- C2H5OH adsorbed on bare Pd(111), molecular adsorbate, areal density 0.95 nm⁻²: r2SCAN+rVV10 length of the shortest adsorbate-to-surface O-Pd bond 2.30 angstrom, largest Δr(C–O) upon adsorption 0.022 angstrom, largest Δr(C–H) upon adsorption 0.014 angstrom